First-principles data

Au3Cu2Ag (C2/m, monoclinic)
functional: hybrid DFT (HSE06)
remark: doubtful: the cell and its end members may not have kept one structure
AuCu–AuAg mixing energy (P4/mmm endmembers as reference): 26.04 meV/atom

ZrSSe (C2/m, monoclinic)
functional: rVV10
frequency of the lowest Γ-point optical mode (negative values denote imaginary frequencies): 54.02 cm-1